1. ZrSnS3Se (Pmn21), atomically thin sheet, N = 5 layers: rVV10 cleavage energy E_cl 0.4 J/m^2
2. HfZr3S8 (P2/m), sheet, 2 layers: MACE-MPA-0+D3(BJ) (machine-learned potential) cleavage energy E_cl 0.4 J/m^2
3. PtOF2 (Pca21), sheet, 1 layer: r²SCAN+D3(BJ) cleavage energy E_cl 0.3 J/m^2
4. HfZrSSe3 (Cm), sheet, 1 layer: HSE06+D3 cleavage energy E_cl 0.2 J/m^2